First-principles data

r²SCAN gives Ta5B12 in R-3m an atomic volume of 9.4 Å^3/atom.

r²SCAN gives CuSbTe2 in Pnma an atomic volume of 29.4 Å^3/atom.